Calculated properties

Task: estimate the revTPSS result for L12 Pd3Ti ((001) plane strained biaxially by +1%).
Answer: D(E) averaged from about 0.2 eV below to about 0.2 eV above EF 0.540 states/eV per atom, average Fermi velocity 2.135 10⁵ m/s, strain-induced change in total energy 2.119 meV/atom and mean biaxial stress (tension positive) 2.708 GPa

Q: What does r2SCAN give for Cl2F2KTi [P4/mmm, tetragonal]?
A: The V/N is 21.0 Å³ per atom.

Q: What does rVV10 give for NSbTe [P2_1/c, monoclinic] ((001) in-plane biaxial strain of +3%, no out-of-plane cell relaxation)?
A: The avg. NN distance rNN is 2.242 Å, the shortest Te–neighbor distance in the first coordination shell is 2.809 Å and the longest Te bond length in the first coordination shell is 2.948 Å.

Q: What does SCAN give for Cd4Al [Immm] (remark: doubtful)?
A: The D(E) averaged from about 0.2 eV below to about 0.2 eV above EF is 0.311 states/eV per atom.